{"formula": "the reactant complex of the gas-phase protolysis ScBr2F + HF → ScBrF2 + HBr", "case": "singlet", "xc": "PBE0-D3(BJ)//ωB97X-D3(BJ)", "remark": "not checked against measurements", "enthalpy at 298 K with respect to the infinitely separated reactants [kJ/mol]": -76.9}
{"formula": "an intermediate of the gas-phase ligand exchange Nb((CH3)3CN)(N(CH3)2)3 + BCl3 → Nb((CH3)3CN)(N(CH3)2)2Cl + BCl2N(CH3)2", "case": "singlet, with both the old and the new bonds", "xc": "r2SCAN-D4//ωB97X-D3(BJ)", "remark": "not checked against measurements", "enthalpy at 298 K with respect to the infinitely separated reactants [kJ/mol]": -169.1}
{"formula": "gas-phase product complex Co(N(CH3)2)(CO)3·CH3CHCH2 from the protonolysis Co(CH2CHCH2)(CO)3 + HN(CH3)2", "case": "multiplicity: singlet", "xc": "ωB97M-V//ωB97X-D3(BJ) (ωB97X-V for some structures)", "remark": "not checked against measurements", "enthalpy at 298 K with respect to the infinitely separated reactants [kJ/mol]": 47.1}
{"formula": "entrance-channel complex of the gas-phase WO(NH2)2Cl2 + NH3 → WO(NH2)3Cl + HCl protolysis", "case": "multiplicity: singlet", "xc": "PW6B95-D3(BJ)//ωB97X-D3(BJ)", "remark": "not checked against measurements", "enthalpy at 298 K with respect to the infinitely separated reactants [kJ/mol]": -68.5}
{"formula": "intermediate of the gas-phase ligand exchange Cu(dmap)2 + SiH2I2 → Cu(dmap)I + SiH2IOCH(CH2N(CH3)2)(CH3)", "case": "doublet, with both the old and the new bonds; dmap: 1-dimethylamino-2-propoxide", "xc": "PW6B95-D3(BJ)//ωB97X-D3(BJ)", "remark": "not checked against measurements", "enthalpy at 298 K with respect to the infinitely separated reactants [kJ/mol]": -77.1}
{"formula": "reactant complex of the gas-phase abstraction Al(CH3CH(CH3)O)(CH3)2 + Cl → Al(CH3C(CH3)O)(CH3)2 + HCl", "case": "calculated as a doublet", "xc": "PBE0-D3(BJ)//ωB97X-D3(BJ)", "remark": "not checked against measurements", "enthalpy at 298 K with respect to the infinitely separated reactants [kJ/mol]": -198.3}
{"formula": "the reactant complex of the gas-phase ligand exchange YCl3 + SiH2Cl2 → YHCl2 + SiHCl3", "case": "singlet", "xc": "r2SCAN-D4//ωB97X-D3(BJ)", "remark": "not checked against measurements", "enthalpy at 298 K with respect to the infinitely separated reactants [kJ/mol]": -60.1}
{"formula": "pre-reactive complex for gas-phase ligand exchange between Mo(CH3)Cl4 and Al(CH3)3 to form Mo(CH3)2Cl3 and Al(CH3)2Cl", "case": "calculated as a doublet", "xc": "PBE0-D3(BJ)//ωB97X-D3(BJ)", "remark": "not checked against measurements", "enthalpy at 298 K with respect to the infinitely separated reactants [kJ/mol]": -38.4}
{"formula": "product complex of the gas-phase protolysis Ir(EtCp)(CO)2 + N2H4 → Ir(NH2NH)(CO)2 + EtCpH", "case": "singlet; EtCpH: 1-ethylcyclopentadiene", "xc": "PW6B95-D3(BJ)//ωB97X-D3(BJ)", "remark": "not checked against measurements", "enthalpy at 298 K with respect to the infinitely separated reactants [kJ/mol]": 56.5}
{"formula": "reactant complex of the gas-phase abstraction Ru(CH2CHCH2)2(cod) + OH → Ru(cyclo[CH2CH2CHCHCH2CHCHCH])(CH2CHCH2)2 + H2O", "case": "doublet; cod: 1,5-cyclooctadiene", "xc": "PW6B95-D3(BJ)//ωB97X-D3(BJ)", "remark": "not checked against measurements", "enthalpy at 298 K with respect to the infinitely separated reactants [kJ/mol]": -4.0}
{"formula": "gas-phase RuCl4 + CH3 abstraction product complex before separation into RuCl3 and CH3Cl", "case": "calculated as a doublet", "xc": "PW6B95-D3(BJ)//ωB97X-D3(BJ)", "remark": "not checked against measurements; a ground state's spin is unsure", "enthalpy at 298 K with respect to the infinitely separated reactants [kJ/mol]": -131.6}
{"formula": "SiH2I2···GeH2 reactant complex on the gas-phase insertion pathway to GeH2ISiH2I", "case": "multiplicity: singlet", "xc": "ωB97M-V//ωB97X-D3(BJ)", "remark": "not checked against measurements", "enthalpy at 298 K with respect to the infinitely separated reactants [kJ/mol]": -44.0}
{"formula": "reactant complex of the gas-phase abstraction Ni(tmeda)Cl2 + NH2 → Ni(CH3N(CH2)CH2CH2N(CH3)CH3)Cl2 + NH3", "case": "doublet; tmeda: tetramethylethylenediamine", "xc": "PW6B95-D3(BJ)//ωB97X-D3(BJ)", "remark": "not checked against measurements; spin-contaminated", "enthalpy at 298 K with respect to the infinitely separated reactants [kJ/mol]": -82.0}
{"formula": "gas-phase Mo(CH2CHCH2)4 + BH3 ligand-exchange product complex before dissociation into MoH(CH2CHCH2)3 and BH2CH2CHCH2", "case": "multiplicity: singlet", "xc": "PW6B95-D3(BJ)//ωB97X-D3(BJ)", "remark": "not checked against measurements", "enthalpy at 298 K with respect to the infinitely separated reactants [kJ/mol]": -117.5}
{"formula": "product complex of the gas-phase ligand exchange AlHF2 + AlH3 → AlH2F + AlH2F", "case": "multiplicity: singlet", "xc": "PBE0-D3(BJ)//ωB97X-D3(BJ)", "remark": "not checked against measurements", "enthalpy at 298 K with respect to the infinitely separated reactants [kJ/mol]": -180.9}
{"formula": "SiH2I2···SiHCl reactant complex on the gas-phase insertion pathway to SiH2ISiHClI", "case": "multiplicity: singlet", "xc": "r2SCAN-D4//ωB97X-D3(BJ)", "remark": "not checked against measurements", "enthalpy at 298 K with respect to the infinitely separated reactants [kJ/mol]": -41.2}